Simulation summary

N-on-O substitutional defect near the amorphous HfO$_{2}$/amorphous In$_{3}$GaZn$_{2}$O$_{8}$ heterointerface (0.5 Å deep in the a-In$_{3}$GaZn$_{2}$O$_{8}$ layer measured from interface 1, bonded to 1 Ga, 1 Hf and 1 Zn) was studied in HISS (remark: one site in one model; shallow levels aren't counted; includes a wider rearrangement of the stack; a more oxidized form may be more stable), where its stable charge state at the VBM of amorphous In$_{3}$GaZn$_{2}$O$_{8}$ equals 5 e and its stable charge state at the CBM of amorphous In$_{3}$GaZn$_{2}$O$_{8}$ equals -1 e.